triclinic W7Sb(P2O7)8 in P-1
functional: r2SCAN+U
remark: the magnetic order is undecided
net spin moment: 0.11 μB/atom

orthorhombic RaLaAuS3 in Cmcm
functional: r2SCAN+rVV10, without spin-orbit coupling, averaged at 300 K, over all directions
avg. m_h*: 0.96 mₑ

monoclinic MgSnF4 in C2
functional: rev-vdW-DF2
net spin moment: 0.00 μB/atom

tetragonal Cu3TaTe4 in I-42m, (100)-oriented surface
functional: r2SCAN+rVV10
specific surface energy: 0.21 J/m²

monoclinic Ba2ZnO3 in C2/c, (10-1)-oriented surface
functional: r2SCAN+rVV10
specific surface energy: 0.79 J/m²

triclinic Mg8Hg3BeS12 in P1
functional: r2SCANh
calculated lowest direct bandgap: 3.02 eV
calculated band gap including spin-orbit coupling: 3.00 eV
density: 3.66 g cm⁻³
energy relative to competing phases: 50 meV per atom

rhombohedral ZnIn4P4S in R3m, (11-23)-oriented surface
functional: r2SCAN
remark: may be polar
specific surface energy: 0.81 J/m²

K3NbS4 in Pnma
functional: r2SCAN+rVV10
heat of formation: -1.45 eV per atom

Nb4GaC2 in Cmcm
functional: PBEsol
density: 8.08 g cm⁻³
energy relative to competing phases: 29 meV per atom
density of states at the Fermi level: 0.44 per eV per atom

tetragonal Sr23Ca8AgO32 in P4/mmm
functional: r2SCAN0
remark: the magnetic order is undecided
net spin moment: 0.02 μB/atom

rhombohedral NbGa31Sb8As24 in R3m
functional: r2SCAN+rVV10
K_0: 68 GPa

orthorhombic Pr3Pd4Ge4 in Immm, (121)-oriented surface
functional: r2SCAN
remark: on (121), with the saddle 0.30 eV below the gas
H2O dissociation barrier starting from the gas-phase molecule at the r2SCAN level: 0.00 eV

orthorhombic Cu3TaTe2Se2 in Cmm2
functional: the study of doping limits (r2SCAN+rVV10, against HSE06's band edges)
upper limit of the Fermi level under n-type doping, measured down from the CBM: 0.39 eV
lowest Fermi level attainable by p-type doping, referenced to the VBM: -0.34 eV
lower of the n-type and p-type doping limits: -0.34 eV

monoclinic CdC6O4N2H2 in P2_1/c
functional: HSE06
calculated energy band gap: 3.62 eV

Ba4O3 in R-3m
functional: r2SCAN
V/N: 26.2 Å³ per atom

orthorhombic Ca2NbO4 in Pbam
functional: r2SCAN+rVV10
maximum local magnetic moment: 0.40 μ_B
saturation magnetization: 0.00 T
energy by which FM order is favored over the best competing order: -34 meV per magnetic atom

orthorhombic NaNbO3 in Pna2_1
functional: r2SCAN
net spin moment: 0.00 μB/atom

orthorhombic Nb15PbB16 in Cmm2
functional: r2SCAN
K_0: 253 GPa

MgZr3 in Pm-3m, face: (1 1 1)
functional: r2SCAN
surface energy γ of the (111) face with its energetically favored termination: 0.99 J/m²
work function of the most stable (111) termination: 4.07 eV

trigonal TlFeMo2O8 in P-3
functional: r2SCAN+U+rVV10
density: 5.07 g cm⁻³
energy relative to competing phases: 26 meV per atom

monoclinic TiNb2C in C2/m
functional: r2SCAN
V/N: 15.2 Å³ per atom

tetragonal La2Ni4ZnSi3 in P-4m2, (112)-oriented surface
functional: r2SCAN
r2SCAN E_ads(H2O, molecular): -0.82 eV

tetragonal MgHgZn2Se4 in I-42m
functional: r2SCAN
r2SCAN high-frequency relative permittivity: 6.49

NdGaSb2 in I-42d
functional: r2SCANh
heat of formation: -0.81 eV per atom

tetragonal NaLiTe in P4/nmm
functional: HSE06
calculated lowest direct bandgap: 3.19 eV

orthorhombic Sc5Ge4 in Pnma, (010)-oriented surface
functional: r2SCAN
specific surface energy: 1.22 J/m²

monoclinic TiSn9O20 in C2/m, neutral missing oxygen atom
functional: r2SCAN
change in total cell magnetization due to one vacancy: 0.00 μ_B

tetragonal CuN3 in I4_1/amd, (110)-oriented surface
functional: r2SCAN+rVV10
specific surface energy: 0.21 J/m²

monoclinic Fe5Ni6Si in C2/m
functional: r2SCAN
maximum local magnetic moment: 2.98 μ_B
saturation magnetization: 1.57 T
magnitude of the spin polarization at the Fermi level: 42 %
energy by which FM order is favored over the best competing order: 73 meV per magnetic atom

Ba4Bi2O in I4/mmm
functional: r2SCAN+rVV10
density: 6.33 g cm⁻³
cohesive energy: 4.13 eV per atom

orthorhombic ScFe2SiC in Cmcm, (110)-oriented surface
functional: r2SCAN
specific surface energy: 2.26 J/m²

double perovskite Ca2ScNbO6
functional: TASK
calculated energy band gap: 4.35 eV